Cd2AsBr in I-42d | HISS | lowest optical phonon at the zone centre (negative if imaginary): 30.78 cm⁻¹